1. amorphous oxide of In and Zn in the atomic ratio 1:5, Zn atom (bonded to 4 O; 3.78 Å from the defect) at an O vacancy holding one H (charge -1; as H on metal; the missing O was bonded to 1 In and 3 Zn; nearest metals Zn at 1.7 Å, Zn at 1.9 Å, In at 2.1 Å, Zn at 2.6 Å and Zn at 2.9 Å): HSE06 on r²SCAN geometries (remark: such values missed their lab check; a learned potential made the glass; it may ionize in a larger cell; metals trap two of the electrons, and in HSE06 such forms are almost never as stable as charge +1) quadrupole coupling C_Q of ⁶⁷Zn 12.1 MHz
2. amorphous form of Ga2O3, Ga atom (bonded to 5 O; 3.79 Å from the defect) at an O vacancy holding one H (charge +1; as H on metal; the missing O was bonded to 3 Ga; nearest metals Ga at 1.8 Å, Ga at 2.2 Å, Ga at 2.3 Å, Ga at 3.1 Å and Ga at 3.6 Å): DFT (r2SCAN) (remark: such values missed their lab check; a learned potential made the glass) quadrupole coupling C_Q of ⁷¹Ga 11.7 MHz, field-gradient asymmetry η 0.57
3. added Ti atom in a-In2O3, charge state +4, averaged over cells: DFT (r2SCAN) (remark: not checked against measurements; a learned potential made the glass; may be too low, as a lower state was found; a lower path may be missing) barrier to migrate 10 Å from its lowest site 2.97 eV
4. pristine anatase TiO2(101), C atom (bonded to 3 H and N; one of 2 alike) of intact adsorbed HNMe2, adsorption density 0.86 nm⁻²: HSE06 ΔSCF on r²SCAN+rVV10 geometries (remark: not checked against measurements) core-level C 1s binding-energy shift (relative to C bonded to 3 H and N in gaseous HNMe2) 0.02 eV
5. Si adatom on freestanding monolayer 1T-SnS2: r²SCAN+rVV10 (remark: a further charge may be stable) most stable charge with Fermi level in mid gap 1 e
6. α-CaF2, F vacancy defect adjacent to a Na-for-Ca substitution, most stable geometry for each charge state: DFT (r2SCAN) (remark: not checked against measurements) relaxation volume (charge 0) -0.6 Å³, slope of the formation energy with tensile biaxial strain in the (001) plane (charge 0) 5 meV/%, slope of the formation energy with tensile strain under uniaxial stress along [110] (charge 0, minimum over orientations) -1 meV/%, slope of the formation energy with tensile strain under uniaxial stress along [110] (charge 0, maximum over orientations) 4 meV/%
7. Ga dangling bond (backed by three N) after Br addition, near the interface of Si3N4 on the polar faces of GaN, Si3N4/GaN interface 1, gallium-polar (0001) orientation of the GaN, 0.6 Å into the GaN: hybrid DFT (HSE06) (remark: one site in one model; the passivant also bonds to other atoms) net spin moment (charge state 0) 0.00 μB, length of the Br atom's shortest bond, to Ga (charge state 0) 2.275 Å, intrinsic atomic orbital (IAO) charge of the Br atom (charge state 0) -0.02 e
8. gas-phase ion-pair formation e⁻ + BMe(NMe2)2 → B(NMe2)2⁺ + CH3⁻ + e⁻: CCSD(T)//ωB97X-D3(BJ) (remark: not checked against measurements) thermochemical threshold energy at 0 K 9.14 eV